First-principles data

r²SCAN+rVV10 gives the etch step Cl(g) → Cl (on its neighbour Si), with the surface's Ge-Si (the named bond) parted (the first reaction of Cl• near the Ge-Si dimer bond of (*Si)2(*SiCl)GeCl; Ge in place of the reacting Si atom) on Si(100)-(2×1), with one Cl on each dimer atom (1.18 nm² cell) (remark: its electronic state is in doubt; the etchant has already bound at the start; the saddle may be that of another motion) a r(Si-Cl) at the TS, bond formed of 2.51 angstrom and a ν_imag of the transition state (lower bound) of 173 1/cm.